Calculated properties

When a Zn–Li defect pair (Zn_Ga–Li_Zn) in InGaZnO4 (IGZO) (P2/m) (ordered-cation model, ground-state structure for each q) is calculated with HSEsol (remark: the supercell may bias an open shell's anisotropy; not checked against measurements), the linear strain dependence of the formation energy under in-plane biaxial tension on (001), defect charge -1, Fermi level pinned at the valence band edge is -39 meV/% and the dE_f/dε (uniaxial stress ∥ [100], tensile ε > 0, q = -1, EF = E_VBM) is -5 meV/%.
We ran transition-state theory on optB88-vdW//r²SCAN+rVV10 on the reaction OH* + AcOH → OAc* + H2O (AcOH = acetic acid) on amorphous WO3, OH coverage 4.1 nm⁻² (native WOx model) (1.46 nm² supercell, gas pressure 10 Pa) (remark: r2SCAN+rVV10 missed its lab check on sticking probabilities; from a constrained structure, not a true saddle; one patch of a glass that a learned potential made; with estimated vibrations) and found that its log10(r_net / s⁻¹) per site at 150 °C, competing reactions neglected is -0.6, its log10(r_net / s⁻¹) per site at 250 °C, competing reactions neglected is -0.1, its log10(r_net / s⁻¹) per site at 350 °C, competing reactions neglected is 0.0 and its log10(r_net / s⁻¹) per site at 450 °C, competing reactions neglected is 0.1.
When the gas-phase dissociative ionization e⁻ + GeMe3(CH2Ph) → GeMe2(CH2Ph) + CH3⁺ + 2 e⁻ is calculated with B2GP-PLYP-D3(BJ)//ωB97X-D3(BJ) (remark: not checked against measurements), the thermochemical reaction threshold ΔE(0 K) is 13.15 eV.
When an unsupported nanowire of diameter 0.61 nm with its axis along [110], made of ZrN (zirconium nitride) (Fm-3m) (8 atoms per unit cell, composition Zr4N4) is calculated with PBEsol on rescaled r²SCAN geometries, the largest local magnetic moment on any atom is 0.33 μB, the lowest site magnetic moment (largest moment taken as positive) is -0.33 μB and the signed sum of atomic magnetic moments in the 8-atom cell is 0.00 μB.
We ran LDA on a 5-layer stack of WSe2 in AbA BcB CaC BcB AbA stacking (atomic planes listed from the bottom, A/B/C for anions and a/b/c for cations) (remark: not checked against measurements) and found that its lattice const. (fixed to the 1L value) is 3.252 Å, its ΔV (top vacuum − bottom vacuum) is 0.0 mV and its OOP 2D polarization (positive when pointing up) is 0.000 pC/m.
When gaseous Cu(acac)(NMe3) (acac: acetylacetonato) is calculated with PBE0-D3(BJ), the min. d(Cu-O) (central atom–ligand) is 1.859 Å, the maximum Cu-O distance between the central atom and its ligands is 2.149 Å, the coordination bond length Cu-N, central atom to ligand is 1.953 Å, the intrinsic atomic orbital charge on the central Cu is 0.64 e and the QTAIM charge on the central Cu is 0.64 e.
We ran r2SCAN on interstitial Mg in Zn2SnO4 (P4122) (remark: the guest may have taken a host atom's site) and found that its Bader charge of the Mg atom in charge state +2 is 1.75 e.
We ran ωB97X-D3(BJ) on gaseous Hf(OMe)2 (name: dimethoxohafnium) and found that its Hirshfeld charge of the hafnium atom is 0.43 e and its net charge of each methoxo ligand from Hirshfeld analysis is -0.22 e.
We ran B2GP-PLYP-D3(BJ)//ωB97X-D3(BJ) on the gas-phase dissociation AlH2(OEt) → AlH(OEt) + H (remark: not checked against measurements) and found that its energy required to break the bond at T = 0 K is 3.51 eV.
We ran r²SCAN+rVV10 on a polar o-phase (Pca21) ZrO2 (110) film with 8 layers of metal ions and vacuum on both sides (polar axis: c, adsorbed H2O: 4 per face, cell area: 37 Å²) (remark: not checked against measurements; some molecules are loosely bound and turn easily; sensitive to the arrangement of H; the k-mesh can miss a band edge) and found that its VBM depth below the mean vacuum level of the two faces is 6.86 eV, its depth of the conduction band minimum below the vacuum level, averaged over both faces is 2.33 eV and its calculated band gap Eg (counting any surface states) is 4.53 eV.
We ran r²SCAN on r²SCAN+rVV10 geometries on the adsorbed product of the step N-H* + N-AlEt2* → (N)2AlEt* + C2H6 (earlier: AlEt3 monomer binds at N-H and loses Et as C2H6) on AlN(10-10) with one NH2 on each surface Al atom and one H on each surface N atom (adsorbate coverage of 1.08 per nm²) (remark: the product may have lower forms) and found that its vacuum-level shift upon adsorption (vs. the adsorbate-free surface) is 0.09 eV.
We ran HSE06//r²SCAN+rVV10 on the reaction 1/2 F2(g) → F(surface) on F-adsorbed InP(110) (θ = 12.2 F/nm², initially adsorbate-free surface) (1.47 nm^2 surface supercell) (remark: r2SCAN+rVV10 missed its lab check on metals; a rebuilt layer, which a real surface needn't reach) and found that its average ΔE of reaction over the coverage range from zero to the present coverage is -3.35 eV and its mean energy change of the reaction on going from 10.9 nm⁻² to this coverage is -3.17 eV.
We ran scalar-relativistic MP2 on a two-atom system of uncharged O and Pt in free space (lowest-energy electronic solution found, classical scattering integral over the repulsive part of the pair potential, energy as ECM) (remark: not checked against measurements) and found that its σMT(E = 100 eV) is 2.85 Å², its σMT(E = 300 eV) is 1.79 Å², its σMT(E = 1000 eV) is 0.956 Å² and its σMT(E = 3000 eV) is 0.466 Å².
When the reaction SiH2Cl2(g) + H* → SiH2Cl* + HCl(g) (exchange with a surface group; the two bonds swap partners) at a surface Ge atom on Ge(001) surface with a 2×1 surface unit cell and H termination (periodic surface cell, 2.56 nm²) is calculated with ωB97M-V//r²SCAN+rVV10 with a CCSD(T) cluster correction (remark: not checked against measurements), the E_ads before reaction (negative = bound) is -0.36 eV, the energy of reaction between isolated reactants and isolated products is 0.45 eV, the reaction energy from separated reactants to adsorbed products, before desorption is 0.22 eV and the ΔE_des of the gaseous product is 0.24 eV.
We ran RPBE on the Cu/Cu via interface, fcc (111) on both sides, with 12 Si atoms/nm² at the interface (listed from the bottom up, close-packed rows parallel, the two leads twinned) (remark: the same calculation in r2SCAN missed its lab check; an idealized interface; the parted faces rebuild; a lower structure may exist) and found that its minimum work of separation is 1.69 J m⁻².
When tetragonal (P42/nmc) Hf0.5Zr0.5O2 with La on 12.5% of the cation sites and compensating vacancies on 3.12% of the O sites (clamped to the polar phase's (111) plane at +2% biaxial strain, in its own lowest orientation, one quasi-random Hf14Zr14La4O62 cell) is calculated with r2SCAN (remark: not checked against measurements; the tetragonal cell is distorted, and is tetragonal only on average), the tr(ε∞)/3 is 4.77.
We ran transition-state theory on optB88-vdW//r²SCAN+rVV10 on the reaction [C5H7O2]* + MoCp2H2 → H* + [C5H7O2]MoH(C5H5)2* (MoCp2H2 = bis(cyclopentadienyl)dihydridomolybdenum) at a full inhibitor layer of acetylacetone (enol) (bound by Hacac → C5H7O2* + ½ H2; 3.4 per nm²) on bare TiN(100) (1.78 nm² cell, gas at 10 Pa) (remark: not checked against measurements; a structure isn't fully relaxed; from a constrained structure, not a true saddle; with estimated vibrations) and found that its log10 of the rate constant from the adsorbed state in s⁻¹ at 250 °C is -45.6.
We ran r²SCAN-D4/SMD//B3LYP-D4 on HF2⁻-induced Si–O scission of SiF3-OSi(NH2)3 (SiON cluster model) in water (3 additional explicit water molecules, 1 M etchant, associative mechanism) (remark: this method missed its lab check; no saddle was found, so a constrained structure stands in for it) and found that its ΔG at 25 °C from the separated reactants to the first transition state (Si–O bond formation with hydrogen transfer) is 20.3 kJ mol⁻¹.
When a layer of adsorbed OH on Si-terminated hexagonal MoSi2(10-11) (cell cross-section 1.07 nm^2) is calculated with RPBE//rev-vdW-DF2 (remark: not checked against measurements; the surface itself rearranges), the E_f per adsorbate at 3.7 nm⁻² (average, referenced to H2O(g) and H2(g)) is -0.72 eV, the E_f per adsorbate at 7.5 nm⁻² (average, referenced to H2O(g) and H2(g)) is -0.67 eV, the E_f per adsorbate at 11.2 nm⁻² (average, referenced to H2O(g) and H2(g)) is -0.63 eV, the E_f per adsorbate at 13.1 nm⁻² (average, referenced to H2O(g) and H2(g)) is -0.58 eV and the E_f per adsorbate at 15.0 nm⁻² (average, referenced to H2O(g) and H2(g)) is -0.52 eV.
When the gas-phase dissociative ionization e⁻ + Hhfac → CF3C(OH)CHCO + CF3⁺ + 2 e⁻ (parent molecule: hexafluoroacetylacetone (enol)) is calculated with PBE0-D3(BJ)//ωB97X-D3(BJ), the thermochemical reaction threshold ΔE(0 K) is 12.71 eV.
We ran r²SCAN ΔSCF on a Zn atom (with a share of the trapped electrons; neighbours O at 1.97, 2.00 and 2.01 Å; nearest metal Zn at 2.60 Å; 3.12 Å from the defect) at an O vacancy holding one H (charge -1; as H on metal; the missing O was bonded to 1 Ga and 3 Zn; nearest metals Ga at 1.7 Å, Zn at 2.0 Å, Zn at 2.7 Å, Zn at 3.1 Å and Zn at 3.2 Å) in amorphous In-Ga-Zn oxide (In:Ga:Zn = 1:3:6) (remark: not checked against measurements; a learned potential made the glass; it may ionize in a larger cell; metals trap two of the electrons, and in HSE06 such forms are almost never as stable as charge +1; without the cell's charged background, about 0.2 eV higher per unit of positive charge) and found that its Zn 2p core-level shift (CLS) from the mean Zn binding energy in the pristine film is -0.75 eV.
When the gas-phase dissociative ionization e⁻ + ZrMeCl → ZrCl⁺ + CH3 + 2 e⁻ is calculated with B2GP-PLYP-D3(BJ)//ωB97X-D3(BJ) (remark: not checked against measurements; a ground state's spin is unsure), the thermochemical reaction threshold ΔE(0 K) is 9.59 eV.
When the gas-phase ligand exchange Ru(C2H5)Cp(CO)2 + AlH3 → RuHCp(CO)2 + AlH2(C2H5) is calculated with PBE0-D3(BJ)//ωB97X-D3(BJ) (remark: not checked against measurements), the molar reaction enthalpy ΔrH at T = 298 K is -60.9 kJ mol⁻¹.
We ran r2SCAN on oxygen vacancy (V_O) close to the interface between amorphous SiO2 and amorphous InGaZnO4 (model 2) (0.4 Å from interface 1 in a-SiO2, coordinated by 2 In and 1 Si) (remark: one site in one model; a metastable level in HSE06; includes a wider rearrangement of the stack; the same calculation in HSE06 missed its lab check) and found that its Fermi level above the amorphous InGaZnO4 VBM at which charge states +2 and +1 have equal formation energy is 0.85 eV and its Fermi level above the amorphous InGaZnO4 VBM at which charge states +1 and 0 have equal formation energy is 0.63 eV.
We ran DD-PBE0 on interstitial oxygen in amorphous indium gallium zinc oxide (In:Ga:Zn = 1:1:2) (site whose relaxed q = 0 state is a peroxy group, bonds in Å: first O to Ga 1.96 and Zn 2.06, second O to Ga 1.88 and Zn 1.93) (remark: a learned potential made the glass; not checked against measurements, and a related check on crystals missed; a single hole may be bound too weakly; one site in one model) and found that its correlation energy U including structural relaxation is -0.52 eV.
We ran PBEsol (partly with r²SCAN force constants) + T-matrix and Boltzmann transport on a Li dopant on a C site in 4H-silicon carbide (4H crystal with 1E20 cm-3 defects of charge -1, Li shifted off the k-type C site as in a vacancy-interstitial complex, carrier-phonon scattering omitted, orientation-averaged) (remark: the same calculation in r2SCAN missed its lab check on dopants that give free carriers; the defect's scattering is probably a little low; from a small supercell, whose images affect the defect strongly) and found that its lattice thermal conductivity at 300 K with a boundary scattering length of 20 nm is 20.8 W/(m·K), its lattice thermal conductivity at 300 K with a boundary scattering length of 100 nm is 41.0 W/(m·K) and its lattice thermal conductivity at 300 K with a boundary scattering length of 1000 nm is 81.2 W/(m·K).
We ran r²SCAN+rVV10//rev-vdW-DF2 on CH4 on the Si-terminated PtSi(011) surface (axes b < a < c) (remark: the same calculation in rev-vdW-DF2 missed its lab check on binding energies) and found that its adsorption free energy in the harmonic approximation at 200 °C and 10 Pa is 0.67 eV, its adsorption free energy in the harmonic approximation at 300 °C and 10 Pa is 0.82 eV and its adsorption free energy in the harmonic approximation at 400 °C and 10 Pa is 0.98 eV.
When an F atom (bonded to Si of the surface; 0.6 Å below the adsorbate-free surface's top heavy atom) of reacted F2 (split into 2 × F (on Si)) on dehydrated amorphous SiO2 surface exposing strained silicon atoms and bearing 1.4 free OH groups per square nanometer (adsorbate coverage of 0.69 per nm²) is calculated with PBEsol ΔSCF on r²SCAN+rVV10 geometries (remark: not checked against measurements; one small patch, and a learned potential made the glass; the surface is metastable, as it has a lower form; other products may be lower), the F 1s BE shift (reference: F attached to F in F2 vapor) is -4.10 eV.
When Si nitride Si-N scission by H3PO4 (Si(OH)3-NHSi(OH)3 cluster, aqueous phase) (3 additional explicit water molecules, 1 M etchant, associative mechanism) is calculated with ωB97M-V/SMD//B3LYP-D4 (remark: this method missed its lab check; ωB97M-V's Si-N barriers are far below those from measured etch rates), the ΔE‡_elec(gas) contribution to ΔG‡ (25 °C) is -161.8 kJ mol⁻¹, the continuum solvation component of the Gibbs free energy barrier at 25 °C is 104.3 kJ mol⁻¹, the zero-point energy contribution to the Gibbs free energy of activation at 25 °C is 22.6 kJ mol⁻¹, the thermal enthalpy contribution to ΔG‡ at 25 °C is -10.0 kJ mol⁻¹ and the −TΔ‡S (25 °C) is 79.1 kJ mol⁻¹.
We ran r2SCAN on Al,Si-codoped polar orthorhombic (Pca2_1) HfO2 with Al on 6.25% and Si on 3.12% of the cation sites and compensating vacancies on 1.56% of the O sites (zero stress, single Hf29Al2SiO63 SQS, homogeneous polarization switching via the tetragonal phase) (remark: the same calculation in r2SCAN+rVV10 missed its lab check; the tetragonal structure is distorted; real films switch at far lower fields) and found that its Ec (intrinsic, max. path slope, forward) is 17.0 MV/cm and its intrinsic coercive field from the maximum slope of the switching path, backward is 7.6 MV/cm.
We ran one-shot HSE06 on r²SCAN+rVV10 orbitals and geometries on a free-standing (010) film of 6 cation layers cut from antipolar orthorhombic (Pbca) HfO2 (indexed on a 10.0 × 5.2 × 5.0 Å cell, at -3% biaxial strain, bare) (remark: not checked against measurements) and found that its γ_surf (mean of both faces, relative to the equally strained crystal) is 1.88 J m⁻², its ΔE vs. unstrained bulk m-phase (P21/c) is 608.5 meV per cation and its excess energy of the equally strained parent bulk over the zero-strain bulk monoclinic polymorph (P21/c) is 147.0 meV per cation.
When B interstitial migration in W (tungsten) (Im-3m) (highest-energy TS for 3D migration, B neighbors: 4 W) is calculated with r2SCAN (remark: rough, from a coarse k-mesh), the trace of the relaxation volume tensor is 10.4 Å3.